{"compound": "RbLiO", "space_group": "Pnma", "method": "hybrid DFT (HSE06)", "computed energy gap [eV]": 3.9}
{"compound": "Heusler InAg2Li", "method": "DFT (r2SCAN)", "calculated density [g cm⁻³]": 7.90, "energy relative to competing phases [meV atom⁻¹]": -13, "cohesive energy Ec [eV/atom]": 2.65, "DOS at the Fermi level [per eV per atom]": 0.27}
{"compound": "InZn4Cu3Pd2", "space_group": "R-3m", "method": "a learned potential, at 300 K with vibrations, on a structure that the potential relaxed and DFT didn't", "V(300 K) from an ML potential including phonons [A^3/atom]": 14.21}
{"compound": "Mg2InSbO6", "space_group": "R3", "method": "DFT (r2SCAN)", "hole effective mass in the heaviest direction [m_e]": 4.87, "VB1–VB2 splitting at the VBM [eV]": 0.18, "smallest splitting between the lowest and next conduction bands near the conduction band minimum [eV]": 3.86, "smallest energy separation to the next band among states near the valence band maximum [eV]": 0.02, "magnitude of the exchange splitting of the conduction band edge [eV]": 0.00, "absolute VBM offset between spin channels [eV]": 0.00}